Calculated properties

w-aluminum nitride, zirconium–carbon complex (Zr(Al)–C(N)), charge -1, spin 1/2, about Cs symmetry, nucleus: Al with 4 N at 1.84 to 1.90 Å, 3.22 Å from the atom with the most spin, mean of 2 alike
functional: DD-PBE0 on HSE06 geometries
remark: the isotropic part lacks core polarization
²⁷Al isotropic hyperfine coupling constant: 46.5 MHz
axial part b of the aluminum-27 hyperfine interaction (A∥ = A_iso + 2b): 2.18 MHz